| crystal | method | remark | result |
|---|---|---|---|
| bimolecular gas-phase abstraction step CH$_3$ + VCl$_4$ → CH$_3$Cl + VCl$_3$ | transition-state theory with Eckart tunneling on r2SCAN-D4//ωB97X-D3(BJ) | not checked against measurements | log10 k at 100 °C (high-pressure limit, k in cm³ molecule⁻¹ s⁻¹) -11.1; log10 k at 200 °C (high-pressure limit, k in cm³ molecule⁻¹ s⁻¹) -11.2; log10 k at 300 °C (high-pressure limit, k in cm³ molecule⁻¹ s⁻¹) -11.3; log10 k at 400 °C (high-pressure limit, k in cm³ molecule⁻¹ s⁻¹) -11.3 |
| the gas-phase addition MoOCl3 + BCl3 → Mo(BCl2O)Cl4 | transition-state theory with Eckart tunneling on CCSD(T)//ωB97X-D3(BJ) | not checked against measurements; may be far slower at low pressure; its basis overbinds saddles with such heavy atoms, so the barrier is probably too low | log10 k at 100 °C (high-pressure limit, k in cm³ molecule⁻¹ s⁻¹) -16.6; log10 k at 200 °C (high-pressure limit, k in cm³ molecule⁻¹ s⁻¹) -16.4; log10 k at 300 °C (high-pressure limit, k in cm³ molecule⁻¹ s⁻¹) -16.2; log10 k at 400 °C (high-pressure limit, k in cm³ molecule⁻¹ s⁻¹) -16.1 |
| the gas-phase insertion GeCl4 + GeH2 → GeH2ClGeCl3 | transition-state theory with Eckart tunneling on ωB97M-V//ωB97X-D3(BJ) | this method missed its lab check on rates; overstated, as the saddle lies below the reactants; may be far slower at low pressure | log10 k at 100 °C (high-pressure limit, k in cm³ molecule⁻¹ s⁻¹) -13.4; log10 k at 200 °C (high-pressure limit, k in cm³ molecule⁻¹ s⁻¹) -13.4; log10 k at 300 °C (high-pressure limit, k in cm³ molecule⁻¹ s⁻¹) -13.4; log10 k at 400 °C (high-pressure limit, k in cm³ molecule⁻¹ s⁻¹) -13.4 |
| SiH$_2$ClOH + H$_2$O → SiH$_2$(OH)$_2$ + HCl (gas-phase protonolysis) | transition-state theory with Eckart tunneling on PW6B95-D3(BJ)//ωB97X-D3(BJ) | the same calculation in ωB97M-V missed its lab check on rates | log10 k at 100 °C (high-pressure limit, k in cm³ molecule⁻¹ s⁻¹) -23.6; log10 k at 200 °C (high-pressure limit, k in cm³ molecule⁻¹ s⁻¹) -21.5; log10 k at 300 °C (high-pressure limit, k in cm³ molecule⁻¹ s⁻¹) -20.2; log10 k at 400 °C (high-pressure limit, k in cm³ molecule⁻¹ s⁻¹) -19.2 |
| gas-phase protolysis MoCp2Cl2 + HCl → MoCpCl3 + CpH | transition-state theory with Eckart tunneling on PBE0-D3(BJ)//ωB97X-D3(BJ) | the same calculation in ωB97M-V missed its lab check on rates; part of the path wasn't followed, so the barrier may be higher; needs a change of spin, so may be far slower; another path, which needs no crossing of spins, may set the rate | log10(k$_∞$/cm³ molecule⁻¹ s⁻¹) at 100 °C on the triplet surface -27.8; log10(k$_∞$/cm³ molecule⁻¹ s⁻¹) at 200 °C on the triplet surface -24.7; log10(k$_∞$/cm³ molecule⁻¹ s⁻¹) at 300 °C on the triplet surface -22.6; log10(k$_∞$/cm³ molecule⁻¹ s⁻¹) at 400 °C on the triplet surface -21.1 |
| the gas-phase protolysis TiI4 + PH3 → Ti(PH2)I3 + HI | transition-state theory with Eckart tunneling on CCSD(T)//ωB97X-D3(BJ) | the same calculation in ωB97M-V missed its lab check on rates; its basis overbinds saddles with such heavy atoms, so the barrier is probably too low | log10 k at 100 °C (high-pressure limit, k in cm³ molecule⁻¹ s⁻¹) -33.8; log10 k at 200 °C (high-pressure limit, k in cm³ molecule⁻¹ s⁻¹) -29.3; log10 k at 300 °C (high-pressure limit, k in cm³ molecule⁻¹ s⁻¹) -26.3; log10 k at 400 °C (high-pressure limit, k in cm³ molecule⁻¹ s⁻¹) -24.2 |
| TaF$_5$ + BBr$_3$ → TaBrF$_4$ + BBr$_2$F (gas-phase ligand exchange) | transition-state theory with Eckart tunneling on r2SCAN-D4//ωB97X-D3(BJ) | not checked against measurements; part of the path wasn't followed, so the barrier may be higher; overstated, as the saddle lies below the reactants | log10 k at 100 °C (high-pressure limit, k in cm³ molecule⁻¹ s⁻¹) -14.3; log10 k at 200 °C (high-pressure limit, k in cm³ molecule⁻¹ s⁻¹) -14.4; log10 k at 300 °C (high-pressure limit, k in cm³ molecule⁻¹ s⁻¹) -14.5; log10 k at 400 °C (high-pressure limit, k in cm³ molecule⁻¹ s⁻¹) -14.5 |
| vapor-phase conversion of Ga(CH$_3$)$_3$ to Ga(CH$_3$CH(CH$_3$)O)(CH$_3$)$_2$ by protonolysis with CH$_3$CH(CH$_3$)OH (byproduct CH$_4$) | transition-state theory with Eckart tunneling on PBE0-D3(BJ)//ωB97X-D3(BJ) | the same calculation in ωB97M-V missed its lab check on rates | log10 k at 100 °C (high-pressure limit, k in cm³ molecule⁻¹ s⁻¹) -18.4; log10 k at 200 °C (high-pressure limit, k in cm³ molecule⁻¹ s⁻¹) -17.8; log10 k at 300 °C (high-pressure limit, k in cm³ molecule⁻¹ s⁻¹) -17.3; log10 k at 400 °C (high-pressure limit, k in cm³ molecule⁻¹ s⁻¹) -17.0 |
| the gas-phase protolysis SiH2Cl2 + CH3SH → SiHCl2SCH3 + H2 | transition-state theory with Eckart tunneling on ωB97M-V//ωB97X-D3(BJ) | this method missed its lab check on rates | log10 k at 100 °C (high-pressure limit, k in cm³ molecule⁻¹ s⁻¹) -38.8; log10 k at 200 °C (high-pressure limit, k in cm³ molecule⁻¹ s⁻¹) -33.8; log10 k at 300 °C (high-pressure limit, k in cm³ molecule⁻¹ s⁻¹) -30.4; log10 k at 400 °C (high-pressure limit, k in cm³ molecule⁻¹ s⁻¹) -28.0 |
| gas-phase oxidative addition IrCp + CH3OH → IrH(CH3O)Cp | transition-state theory with Eckart tunneling on r2SCAN-D4//ωB97X-D3(BJ) | the same calculation in ωB97M-V missed its lab check on rates; needs a change of spin, so may be far slower; another path, which needs no crossing of spins, may set the rate; overstated, as the saddle lies below the reactants; may be far slower at low pressure; strong spin-orbit coupling is left out | log10(k$_∞$/cm³ molecule⁻¹ s⁻¹) at 100 °C on the singlet surface -9.4; log10(k$_∞$/cm³ molecule⁻¹ s⁻¹) at 200 °C on the singlet surface -9.3; log10(k$_∞$/cm³ molecule⁻¹ s⁻¹) at 300 °C on the singlet surface -9.3; log10(k$_∞$/cm³ molecule⁻¹ s⁻¹) at 400 °C on the singlet surface -9.4 |
| the gas-phase protolysis Rh(CH2CHCHCH2)Cp + CH3C(O)OH → Rh(CH2CHCHCH2)(CH3C(O)O) + CpH | transition-state theory with Eckart tunneling on PW6B95-D3(BJ)//ωB97X-D3(BJ) | the same calculation in ωB97M-V missed its lab check on rates | log10 k at 100 °C (high-pressure limit, k in cm³ molecule⁻¹ s⁻¹) -32.1; log10 k at 200 °C (high-pressure limit, k in cm³ molecule⁻¹ s⁻¹) -28.6; log10 k at 300 °C (high-pressure limit, k in cm³ molecule⁻¹ s⁻¹) -26.2; log10 k at 400 °C (high-pressure limit, k in cm³ molecule⁻¹ s⁻¹) -24.6 |
| bimolecular oxidative-addition reaction between CoCl$_2$(g) and CH$_4$(g) producing CoH(CH$_3$)Cl$_2$(g) | transition-state theory with Eckart tunneling on r2SCAN-D4//ωB97X-D3(BJ) | the same calculation in ωB97M-V missed its lab check on rates; needs a change of spin, so may be far slower; may be far slower at low pressure | common logarithm of the second-order rate constant k$_∞$ in cm³/(molecule·s) at 100 °C via the doublet pathway -31.8; common logarithm of the second-order rate constant k$_∞$ in cm³/(molecule·s) at 200 °C via the doublet pathway -27.6; common logarithm of the second-order rate constant k$_∞$ in cm³/(molecule·s) at 300 °C via the doublet pathway -24.8; common logarithm of the second-order rate constant k$_∞$ in cm³/(molecule·s) at 400 °C via the doublet pathway -22.8 |